When cleavage along a (10-10) plane doped with Cu at Ta sites in tantalum nitride [P-6m2, hexagonal] (WC-type, 1/4 Cu per primitive surface cell (2.95 per nm²), neutral, cleavage plane between layers spaced 1.70 Å, one side N-terminated, the other Ta-terminated) is calculated with PBEsol on rescaled r2SCAN geometries (remark: not checked against measurements; may be of another magnetic state), the change in rigid work of separation per Cu atom relative to the pure crystal is -3.57 eV, the maximum traction under rigid separation (estimated at the r2SCAN peak-traction opening) is 44.4 GPa and the relative change in cohesive strength vs. the pure crystal (estimated at the r2SCAN peak-stress separation) is -29.5 %.